| Compound | Symmetry | System | Theory | Unit-cell edge length a [angstrom] | Cell parameter along the b axis [angstrom] | c lattice constant [angstrom] | Mass density [g/cm3] | Mean nearest-neighbour (NN) spacing [angstrom] | Shortest Ta–neighbor distance in the first coordination shell [angstrom] |
|---|---|---|---|---|---|---|---|---|---|
| TaW | P2/m, monoclinic | uniaxial strain ε = +1% along [100] | r2SCAN | 2.843 | 4.544 | 10.47 | 17.97 | 2.747 | 2.737 |